1. Cs3F6Y in P-1, #2, point defect v(F)^× (site 3 of 3), 30-atom cell: DD-PBE0 (remark: doubtful: the result may have an error that comes from the set-up or the analysis) largest atomic spin magnetic moment 0.043 μB
2. NbO4V in P-42_1m, #113, (100) surface, 7.0 Å film: vdW-DF largest atomic spin magnetic moment 1.612 μB
3. Cl3CrCs2I3In in Fmm2, #42: TPSS largest atomic spin magnetic moment 2.982 μB
4. Rb2CuCl2Br2 in Cmce, (001) surface, 7.1 Å film: PBEsol largest atomic spin magnetic moment 0.464 μB
5. MnCN2 in R-3m: PBEsol+U largest atomic spin magnetic moment 4.592 μB
6. VP2S6 in R3: rVV10 largest atomic spin magnetic moment 1.167 μB
7. monoclinic aluminum orthoniobate, point defect Ir(Nb), 25% Ir: HSE06 (remark: doubtful: differences from other cells or methods may come from unequal k-meshes, smearings or other settings) largest atomic spin magnetic moment 0.840 μB
8. ErISe in Pmmn, #59, 2D sheet, 2 layers: rVV10 (remark: not the ground state) largest atomic spin magnetic moment 2.781 μB